Computed values

[r2SCAN shifted to the HSE06 gap] Y3BiO6 in R-3: direct absorption onset at α = 1 μm⁻¹ = 3.87 eV, theoretical absorption onset energy minus bandgap = 0.02 eV, direct absorption onset at α = 10 μm⁻¹ = 4.37 eV, linear absorption coefficient (direct transitions, 589 nm) = 0.00 per μm, ideal solar conversion efficiency of a 0.5 micron thick PV cell without phonon-assisted absorption = 0.1 %
[r2SCAN+U+rVV10] Fe2PoCl8 in C2/m: nearest-neighbour Fe–Cl distance = 2.19 Å, nearest-neighbour Po–Cl distance = 2.62 Å
[r2SCAN] La2Ir3PdSn4 in P-4m2, Ir-193 Mossbauer data: mean IS (vs. metallic Ir) = 0.07 mm/s
[r2SCAN+rVV10] C20H14N2 in P-1: C 2p orbital occupancy per atom = 2.8, DOS-weighted average of E − E_VBM over occupied C 2p states = -4.42 eV, H 1s orbital occupancy per atom = 0.7, DOS-weighted average of E − E_VBM over occupied H 1s states = -5.98 eV, N 2p orbital occupancy per atom = 3.6, DOS-weighted average of E − E_VBM over occupied N 2p states = -3.37 eV